Computed values

Q: What does r2SCAN give for LiCuO2 in R-3m?
A: The energy of the lowest non-ferromagnetic order relative to the ferromagnetic state is -12 meV per magnetic atom.

Q: What does r2SCAN+U give for CaScMoO₄ (calcium scandium molybdenum oxide) in Imma?
A: The energy of the lowest non-ferromagnetic order relative to the ferromagnetic state is -42.8 meV per magnetic atom.

Task: estimate the r2SCAN result for CuMnCr₂O₆ (copper manganese chromium oxide) in P1.
Answer: energy of the lowest non-ferromagnetic order relative to the ferromagnetic state 11 meV per magnetic atom

Q: What does r2SCAN give for CrMnFe4As2 in Amm2?
A: The energy of the lowest non-ferromagnetic order relative to the ferromagnetic state is -69 meV per magnetic atom.